{"compound": "gas-phase reaction SbF2 → SbF + F", "method": "PBE0-D3(BJ)", "Sb-F distance to the leaving ligand in the reactant [Å]": 1.904, "total Wiberg-Mayer bond order to the leaving ligand": 0.69, "relaxed force constant of the bond that breaks [N/m]": 382, "Bader charge on the leaving ligand in the reactant [e]": -0.71, "electronic dissociation energy to unrelaxed fragments [kJ/mol]": 438}